According to DFT-r2SCAN, an extra Ni atom in amorphous AlN (charge +1, mean over cells) (remark: a learned potential made the glass) has a Bader charge of Ni (at the start of migration) of 0.28 e, a net spin moment (at the start of migration) of 1 μB, a distance from Ni to its nearest atom (at the start of migration) of 1.82 Å and a strain energy of the glass (at the start of migration) of 1.34 eV.
According to DFT-r2SCAN, amorphous La<sub>2</sub>Si<sub>2</sub>O<sub>7</sub> with one added Ni atom (net charge +1, mean of per-cell minimum-energy sites) (remark: a learned potential made the glass) has a Bader charge of Ni of 0.69 e and a net spin moment of 1 μB.